Simulation summary

When a two-atom system of uncharged Cr and Sn in free space (lowest electronic state found, spin-unrestricted) is calculated with scalar-relativistic r2SCAN, the twice the total spin projection (2S_z) at 0.3 Å is 2, the twice the total spin projection (2S_z) at 0.35 Å is 0.00, the twice the total spin projection (2S_z) at 0.4 Å is 0.00, the twice the total spin projection (2S_z) at 0.5 Å is 0.00, the twice the total spin projection (2S_z) at 0.6 Å is 0.00 and the twice the total spin projection (2S_z) at 0.7 Å is 0.00.